Computed values

At the rVV10 level, a 2D sheet of Mo₂S₂SeTe in C2/m (3-layer) shows a calculated smallest direct gap of 1.198 eV. At the HSE level, the (001) Ti₂Mo surface in I4/mmm (14.1 Å thick layer) shows a work function of 3.42 eV. According to r²SCAN, the (110) Ti₄NbCN₄ surface in I4/mmm (8.5 Å thick layer) has a surface energy of 1.46 J/m². At the r²SCAN+SOC level, the (100) surface of Nb2W2Mo3 in C2/m (9.9 Å film) shows a work function of 3.91 eV.